| Formula | Space group | Case | Functional | Remark | Result |
|---|---|---|---|---|---|
| Mg3Cd | - | (111) film, about 8 Å thick, with Ag for the outermost Cd | PBE+D3 | doubtful | density of states N(E) averaged over approximately EF ± 0.2 eV 0.565 states/eV per atom |
| rhombohedral Bi2 Ge1 Te4 | R3m | ultrathin sheet, 1L nanosheet | r2SCAN+rVV10 | - | ΔEf -0.1 eV per atom |
| hexagonal NbSe2 (niobium selenide) | P63/mmc | ultrathin sheet, layer count 3 | DFT-LDA | - | work function Φ 5.3 eV |
| cubic NaLiSe (sodium lithium selenide) | F-43m | - | AM05 | - | VRH shear modulus G 12.07 GPa; Young's modulus E in the Hill approximation 31.59 GPa; elastic tensor component C11 52.52 GPa; elastic tensor component C12 15.09 GPa; elastic tensor component C44 8.93 GPa |
| rhombohedral ordered Si0.5Ge0.25Sn0.25 | R3m | (11-20) slab, H-terminated 6.1 Å slab | DFT (PBE) | - | conduction band minimum below the vacuum level 3.2 eV |
| tetragonal ordered In0.75Ga0.25Te | I-42m | - | DFT-LDA | - | volume per atom 29 Å³/atom |
| Sn2Si3Ge5 | Cm | neutral Ge-on-Si antisite (site 1 of 2), 30-atom cell, from the pure elements | WC | doubtful: it includes the strain energy of another functional's geometry | E_form 0.0 eV |
| orthorhombic Au2 O4 S1 | Fddd | ultrathin sheet, layer count 2 | r2SCAN+D3(BJ) | - | ionisation energy 5.8 eV |
| Fe | - | slab model of the (0001) surface, ca. 10 Å thick, outermost iron exchanged for cobalt | DFT-LDA | doubtful | work function Φ 5.0 eV |
| TeSe | P4/mmm | - | WC | - | density of states N(E) averaged over approximately EF ± 0.2 eV 0.603 states/eV per atom |
| ZrTiSi4 | Amm2 | (010) surface, 7.2 Å film | PET-OMat-S (machine-learned potential) | - | surface energy 1.8 J m-2 |
| orthorhombic TiSi (titanium silicide) | Cmmm | (100) slab, 9.0 Å thick film | revPBE | doubtful: it includes the strain energy of another functional's geometry | surface energy 1.3 J m-2 |